Calculated properties

Ag2ClBr [Fmm2], (010) surface, 11.8 Å film by DFT-LDA (remark: doubtful: it includes the strain energy of another functional's geometry) → E_surf 0.17 J/m2
BaAuSbTe3(010) slab [P2_1/m, #11], 6.7 Å thick film by DFT (r2SCAN) → E_surf 0.34 J/m2
CsICl6(11-20) slab [R-3m, #166], 15.0 Å thick film by mBEEF (remark: doubtful: it includes the strain energy of another functional's geometry) → E_surf 0.06 J/m2
ordered In0.5Al0.5P(110) slab [I-42d, #122], 4.0 Å thick film by hybrid DFT (HSE06) → E_surf 0.66 J/m2
TiIn3 [I4/mmm], (100) surface, 6.2 Å film by DFT (PBEsol) → E_surf 1.14 J/m2
tungsten dinitride(10-11) slab [P6_422, #181], 11.9 Å thick film by MACE-MPA-0 (machine-learned potential) → E_surf 1.28 J/m2
Na2Cu2ZrS4(010) slab [C2/m, #12], 5.5 Å thick film by hybrid DFT (HSE06) → E_surf 0.64 J/m2
3R-CaGe2 [R-3m], (11-20) surface, 3.9 Å film by DFT (r2SCAN) → E_surf 0.84 J/m2